DFT results

Task: estimate the r2SCAN meta-GGA result for copper at the zirconium position (CuZr) in ordered Hf0.5Zr0.5O2 (space group P-1) (chemically ordered alloy) (remark: this charge state isn't settled).
Answer: r_min(Cu–O), charge state q = +3 1.79 Å and distance of the Cu atom from the lattice site, charge +3 0.89 Å

Task: estimate the r2SCAN meta-GGA result for copper at the niobium position (CuNb) in ζ-niobium(V) oxide.
Answer: r_min(Cu–O), charge state q = +1 1.79 Å, distance of the Cu atom from the lattice site, charge +1 0.45 Å, r_min(Cu–O), charge state q = -3 1.90 Å, distance of the Cu atom from the lattice site, charge -3 0.16 Å, r_min(Cu–O), charge state q = -4 1.99 Å and distance of the Cu atom from the lattice site, charge -4 0.09 Å

Q: What does HSE06 hybrid DFT give for copper in an interstitial position (Cu_i) in orthorhombic perovskite PZO (space group Pbam) (remark: this charge state isn't settled)?
A: The r_min(Cu–O), charge state q = -3 is 2.07 Å and the r_min(Cu–O), charge state q = -5 is 2.10 Å.